formula	case	theory	result
SiH2(OH)-Ge(GeH3)3 in water	reactant state, dash marks the bond to be attacked	B3LYP-D4/C-PCM	Si-Ge distance (bond to the leaving group) 2.387 Å
the second intermediate in the aqueous cleavage of the Si-Ge bond of SiF3-GeH3 (a cluster model of SiGe) by OH⁻	3 further explicit waters, etchant at 1 mol/L, associative path; at this point: adduct	B3LYP-D4/C-PCM	Si-Ge distance (bond to the leaving group) 2.394 Å; Si-O distance (new bond) 1.683 Å; angle between the new bond and the bond to the leaving group 124 degrees
the second transition state in the aqueous cleavage of the Si-Ge bond of SiH2F-GeH3 (a cluster model of SiGe) by HF2⁻	3 further explicit waters, etchant at 1 mol/L, associative path; at this point: Si-Ge breaks	B3LYP-D4/C-PCM	Si-Ge distance (bond to the leaving group) 3.030 Å; magnitude of the imaginary frequency 86 cm-1
transition state in the aqueous oxidation of the Si-Ge bond of SiH(SiH3)2-GeH3 (a cluster model of SiGe) by peracetic acid	3 further explicit waters, etchant at 1 mol/L, one-step oxidation; at this point: Si-O forms, Ge-O forms, Si-Ge breaks, O-O breaks and 2 H transfers	B3LYP-D4/C-PCM	Si-Ge distance (bond to the leaving group) 2.484 Å; magnitude of the imaginary frequency 508 cm-1; Si-O distance (forming bond) 1.839 Å; angle between the forming bond and the bond to the leaving group 74 degrees
first intermediate in the aqueous cleavage of the Si-Ge bond of SiHF2-GeH3 (a cluster model of SiGe) by F⁻	3 further explicit waters, etchant at 1 mol/L, associative path; at this point: adduct	B3LYP-D4/C-PCM	Si-Ge distance (bond to the leaving group) 2.399 Å
the first transition state in the aqueous cleavage of the Si-Ge bond of SiH(GeH3)(SiH3)-GeH3 (a cluster model of SiGe) by water	3 further explicit waters, in pure water, associative path; at this point: Si-O forms and 2 H transfers	B3LYP-D4/C-PCM	Si-Ge distance (bond to the leaving group) 2.666 Å; magnitude of the imaginary frequency 470 cm-1; Si-O distance (forming bond) 1.858 Å; angle between the forming bond and the bond to the leaving group 176 degrees
Si(GeH3)3-GeH3 cluster model of SiGe at the third transition state of silicon–germanium bond scission by HF2⁻ in water	3 further explicit waters, etchant at 1 mol/L, associative path; at this point: H transfer	B3LYP-D4/C-PCM	Si-Ge distance (bond to the leaving group) 3.915 Å; magnitude of the imaginary frequency 754 cm-1
first intermediate in the aqueous cleavage of the Si-Ge bond of Si(OSiH3)3-GeH3 (a cluster model of SiGe under its native oxide) by water	3 further explicit waters, in pure water, associative path; at this point: adduct	B3LYP-D4/C-PCM	Si-Ge distance (bond to the leaving group) 2.391 Å
second transition state in the aqueous oxidation of the Si-Ge bond of SiH2(OH)-GeH3 (a cluster model of SiGe) by H2O2	3 further explicit waters, etchant at 1 mol/L, multistep oxidation; at this point: 2 H transfers	B3LYP-D4/C-PCM	Si-Ge distance (bond to the leaving group) 2.433 Å; magnitude of the imaginary frequency 463 cm-1
first transition state in the aqueous cleavage of the Si-Ge bond of Si(OSiH3)2(GeH3)-GeH3 (a cluster model of SiGe under its native oxide) by water	3 further explicit waters, in pure water, direct path with no adduct; at this point: Si-O forms, Si-Ge breaks and H transfer	B3LYP-D4/C-PCM	Si-Ge distance (bond to the leaving group) 3.557 Å; magnitude of the imaginary frequency 279 cm-1; Si-O distance (forming bond) 1.717 Å; angle between the forming bond and the bond to the leaving group 176 degrees
first intermediate in the aqueous oxidation of the Si-Ge bond of SiH(GeH3)(OH)-GeH3 (a cluster model of SiGe) by peracetic acid	3 further explicit waters, etchant at 1 mol/L, multistep oxidation; at this point: adduct	B3LYP-D4/C-PCM	Si-Ge distance (bond to the leaving group) 2.425 Å
the fourth transition state in the aqueous cleavage of the Si-Ge bond of SiH2(GeH3)-GeH3 (a cluster model of SiGe) by HF2⁻ with NH4⁺	3 further explicit waters, etchant at 1 mol/L, its parts already together, associative path; at this point: H transfer	B3LYP-D4/C-PCM	Si-Ge distance (bond to the leaving group) 5.751 Å; magnitude of the imaginary frequency 498 cm-1
SiF3-GeH3 cluster model of SiGe at the third transition state of silicon–germanium bond scission by OH⁻ in water	3 further explicit waters, etchant at 1 mol/L, associative path; at this point: Si-Ge breaks	B3LYP-D4/C-PCM	Si-Ge distance (bond to the leaving group) 3.338 Å; magnitude of the imaginary frequency 93 cm-1
second transition state in the aqueous oxidation of the Si-Ge bond of SiH2(GeH3)-GeH3 (a cluster model of SiGe) by H2O2	3 further explicit waters, etchant at 1 mol/L, multistep oxidation; at this point: Ge-O forms, Si-Ge breaks, O-O breaks and H transfer	B3LYP-D4/C-PCM	Si-Ge distance (bond to the leaving group) 2.544 Å; magnitude of the imaginary frequency 309 cm-1
first transition state for hydrolysis of the Si-Ge bond of the SiGe cluster model SiH2(OH)-Ge(GeH3)3 in aqueous solution	3 further explicit waters, in pure water, direct path with no adduct; at this point: Si-O forms, Si-Ge breaks and H transfer	B3LYP-D4/C-PCM	Si-Ge distance (bond to the leaving group) 3.209 Å; magnitude of the imaginary frequency 160 cm-1; Si-O distance (forming bond) 1.717 Å; angle between the forming bond and the bond to the leaving group 175 degrees
INT2 for Si–Ge bond cleavage in SiH(GeH3)F-GeH3 (SiGe cluster model) by aqueous OH⁻	3 further explicit waters, etchant at 1 mol/L, associative path; at this point: with the bond broken and a new group on the center	B3LYP-D4/C-PCM	Si-Ge distance (bond to the leaving group) 4.169 Å; Si-O distance (new bond) 1.638 Å; angle between the new bond and the bond to the leaving group 96 degrees
first transition state in the aqueous oxidation of the Si-Ge bond of SiH(GeH3)(OH)-GeH3 (a cluster model of SiGe) by HO2⁻	3 further explicit waters, etchant at 1 mol/L, multistep oxidation; at this point: Si-O forms	B3LYP-D4/C-PCM	Si-Ge distance (bond to the leaving group) 2.396 Å; magnitude of the imaginary frequency 106 cm-1; Si-O distance (forming bond) 2.396 Å; angle between the forming bond and the bond to the leaving group 80 degrees
second transition state for cleavage of the Si–Ge bond in the SiGe cluster model SiH2(OH)-Ge(GeH3)3 by OH⁻ in water	3 further explicit waters, etchant at 1 mol/L, associative path; at this point: Si-Ge breaks	B3LYP-D4/C-PCM	Si-Ge distance (bond to the leaving group) 2.581 Å; magnitude of the imaginary frequency 95 cm-1
first intermediate in the aqueous cleavage of the Si-Ge bond of SiH2(GeH3)-GeH3 (a cluster model of SiGe) by F⁻	3 further explicit waters, etchant at 1 mol/L, associative path; at this point: adduct	B3LYP-D4/C-PCM	Si-Ge distance (bond to the leaving group) 2.506 Å; Si-F distance (new bond) 1.948 Å; angle between the new bond and the bond to the leaving group 177 degrees
first TS in the Si-Ge bond-breaking reaction of HF2⁻(aq) with the SiGe model cluster Si(OH)3-GeH3	3 further explicit waters, etchant at 1 mol/L, associative path; at this point: Si-F forms and H transfer	B3LYP-D4/C-PCM	Si-Ge distance (bond to the leaving group) 2.383 Å; magnitude of the imaginary frequency 104 cm-1; Si-F distance (forming bond) 2.118 Å; angle between the forming bond and the bond to the leaving group 80 degrees
first reaction intermediate formed when the HF2⁻ ion cleaves the Si-Ge bond of SiF3-GeH3 (a model cluster for SiGe) in aqueous solution	3 further explicit waters, etchant at 1 mol/L, associative path; at this point: adduct	B3LYP-D4/C-PCM	Si-Ge distance (bond to the leaving group) 2.391 Å
SiH2(OH)-Ge(SiH3)3 in water	reactant state, dash marks the bond to be attacked	B3LYP-D4/C-PCM	Si-Ge distance (bond to the leaving group) 2.392 Å
intermediate in the aqueous oxidation of the Si-Ge bond of SiH(SiH3)2-GeH3 (a cluster model of SiGe) by H2O2	3 further explicit waters, etchant at 1 mol/L, multistep oxidation; at this point: adduct	B3LYP-D4/C-PCM	Si-Ge distance (bond to the leaving group) 2.559 Å; Si-O distance (new bond) 1.950 Å; angle between the new bond and the bond to the leaving group 175 degrees
transition state in the aqueous oxidation of the Si-Ge bond of SiH2(GeH3)-GeH3 (a cluster model of SiGe) by H2O2 with HF	3 further explicit waters, etchant at 1 mol/L, its parts already together, one-step oxidation; at this point: Si-O forms, Ge-O forms, Si-Ge breaks, O-O breaks and 4 H transfers	B3LYP-D4/C-PCM	Si-Ge distance (bond to the leaving group) 2.500 Å; magnitude of the imaginary frequency 530 cm-1; Si-O distance (forming bond) 1.794 Å; angle between the forming bond and the bond to the leaving group 73 degrees